Simulation summary

We ran r2SCAN+rVV10 on a free-standing Hf$_{0.5}$Zr$_{0.5}$O$_{2}$ slab (parent phase: tetragonal P42/nmc, orientation: (101), cation layers: 6) (indexed on a 3.6 × 3.6 × 5.2 Å cell, Hf and Zr in alternate planes, with 2 H2O taken up on each face, doped with 1 Sr for Hf and 1 O vacancy per 45 Å² cell, dopants in the second cation layer at the face with the higher vacuum level before doping) (remark: this method missed its lab check; includes a lasting rearrangement of the host) and found that its dopant segregation energy referenced to the mid-film site, negative when segregation is favored is -0.520 eV per Sr.